According to r2SCAN, the Ga–Al complex (Ga_i–Al_Ga) in beta-Ga2O3 (+1 charge state, 4-fold coordinated Ga site, Cs symmetry) (remark: the structure may be metastable in r2SCAN) has a mean distance from Al to 3 O neighbours (for the defect's Al) of 1.740 Å and a net spin moment of 0 μB.
At the HSE06 at r2SCAN's lattice level, the Zr–Al complex (Zr_Y–Al_Y) in C-type Y2O3 (q = -1, point group C1) (remark: the structure may be metastable in r2SCAN) shows a mean distance from Al to 3 O neighbours (for the defect's Al) of 1.847 Å.
At the PBEsol at r2SCAN's lattice level, the As–Al complex (As_Si–Al_Si) in alpha-quartz SiO2 (q = 0, point group C1) shows a mean distance from Al to 3 O neighbours (for the defect's Al) of 1.724 Å.